First-principles data

compound  symmetry  system  theory  remark  result
aqueous [CoCl(H2O)5]⁺  -  octahedral, quartet  ωB97M-V/SMD//B3LYP-D4 with no outer waters  -  Wiberg bond order from Co to Cl 0.29; lowest Wiberg bond order from Co to water 0.14; highest Wiberg bond order from Co to water 0.15
amorphous In-Ga-Zn-O (In:Ga:Zn = 4:1:1)  -  In atom (bonded to 6 O at 2.06 to 2.52 Å), sample 2, generated by quenching, no defect introduced  HSE06 on r2SCAN geometries  such values missed their lab check, which had only other elements; a learned potential made the glass; the sign means little, as η is near 1  quadrupole coupling C_Q of ¹¹⁵In 329 MHz
Σ49 (853)[-111] symmetric tilt grain boundary in fcc Cu  -  -  RPBE  the same calculation in r2SCAN missed its lab check  grain boundary energy 0.787 J/m²
•Ga≡N3 defect near the interface of Si3N4 on polar-face GaN  -  0.6 Å into the GaN from interface 1, the Ga face, (0001), of GaN against Si3N4, total charge 0, reaction: Ga• + H2 → Ga-H + H  HISS + transition-state theory with a kT/h prefactor  one path at one site in one model; the released atom ends up bonded, not free; not checked against measurements  log10 of the zero-point-corrected forward rate per second (at 125 °C) 6.6; log10 of the zero-point-corrected forward rate per second (at 400 °C) 9.4; log10 of the zero-point-corrected reverse rate per second (at 125 °C) -2.6; log10 of the zero-point-corrected reverse rate per second (at 400 °C) 4.0
reaction AsOF3(g) → AsOF2(g) + F(g)  -  -  B2GP-PLYP-D3(BJ)//ωB97X-D3(BJ)  not checked against measurements  bond dissociation energy at 0 K 4.49 eV
freestanding (-111)-oriented monoclinic HfO2 (P21/c) thin film with a thickness of 2 cation layers  -  clean surface  r2SCAN+rVV10  not checked against measurements; the k-mesh can miss a band edge  electron affinity (from the bulk band edge, mean of both faces) 2.53 eV
C36 TiCr2  #194  crystal structure from r2SCAN  PBEsol  -  mean Fermi velocity 3.42 ×10⁵ m/s
3C-SiC  -  Ru at the C position (RuC), uncharged  PBEsol (partly with r2SCAN force constants) + T-matrix and Boltzmann transport  the same calculation in r2SCAN missed its lab check; may not be converged in the phonon mesh; rough, as it's largely extrapolated to long waves; from a small supercell, whose images affect the defect strongly  lattice thermal conductivity at 300 K (1e21 defects/cm³) 54.3 W/(m K)
a-SiO2 (4.1 OH/nm²)  -  reaction O-H* + MoO2Br2 → O-MoO2Br* + HBr at a full inhibitor layer of bis(dimethylamino)dimethylsilane (bound by SiMe2(NMe2)2 + H* → SiC4H12N* + C2H7N; 2.1 per nm²), 1.45 nm² slab cell, gas phase at 10 Pa  transition-state theory on rev-vdW-DF2//r2SCAN+rVV10  not checked against measurements; an unconfirmed saddle; one patch of a glass that a learned potential made; the slab has a lower form; with estimated vibrations  Arrhenius activation energy of the reaction from the adsorbed state (400 °C) 0.92 eV; log10 of the rate constant of the reaction from the adsorbed state in s⁻¹ (400 °C) 6.3; log10 of the reverse rate constant in s⁻¹ (400 °C) 10.7; log10 of the reaction probability per collision (400 °C) -6.7
gas-phase ion-pair dissociation e⁻ + SOF4 → SF4⁺ + O⁻ + e⁻  -  -  PBE0-D3(BJ)//ωB97X-D3(BJ)  not checked against measurements  thermochemical threshold energy at 0 K 13.83 eV
amorphous In-Ga-Zn-O (In:Ga:Zn = 5:1:3)  -  Zn atom (bonded to 3 O and 1 H; to 4 O without the defect; 1.80 Å from the defect) at an O vacancy holding one H (charge +1; as H on metal; the missing O was bonded to 1 Ga and 2 Zn; nearest metals Ga at 1.8 Å, Zn at 2.0 Å, Zn at 2.3 Å, Zn at 2.9 Å and Zn at 3.2 Å)  LAK on r2SCAN geometries  such values missed their lab check; a learned potential made the glass  quadrupole coupling C_Q of ⁶⁷Zn 21.8 MHz
N on O's site in amorphous In-Ga-Zn oxide (In:Ga:Zn = 1:2:1)  -  at an O site originally bonded to Ga at 1.85 Å, Ga at 1.86 Å, In at 2.22 Å  HSE06  a learned potential made the glass; not checked against measurements, and a related check on crystals missed; a single hole may be bound too weakly; one site in one model; includes a lasting rearrangement of the glass  transition level below conduction band (+1/0) 1.08 eV; transition level below conduction band (0/-1) 0.85 eV; transition level above valence band (+1/0) 1.69 eV; transition level above valence band (0/-1) 1.92 eV